DFT results

formula & symmetry & theory & Ga-site bond length averaged over the 4 nearest neighbours [Å] \\
\hline
Cd1 Cu1 Ga1 S3 & No. 8 & r2SCAN & 2.311 \\
As4 Ca2 Ga2 Sr1 & No. 12 & r2SCAN & 2.534 \\
As1 B2 Ga2 P3 & No. 6 & r2SCAN & 2.318 \\
Cu2ZnGa2Se5 & Cm & r2SCAN & 2.439 \\
Ga4 S1 Se2 Te1 & No. 6 & r2SCAN+D3(BJ) & 2.466 \\